First-principles data

With PW6B95-D3(BJ)//ωB97X-D3(BJ), we obtain for the complex between the products ZrBrF3 and HF of the gas-phase ZrF4 + HBr protolysis (singlet state) (remark: not checked against measurements) an enthalpy at 298 K relative to the separated reactants of -10.6 kJ/mol.

With PW6B95-D3(BJ)//ωB97X-D3(BJ), we obtain for the complex between the products AlBrCl2 and HCl of the gas-phase AlCl3 + HBr protolysis (singlet state) (remark: not checked against measurements) an enthalpy at 298 K relative to the separated reactants of -33.6 kJ/mol.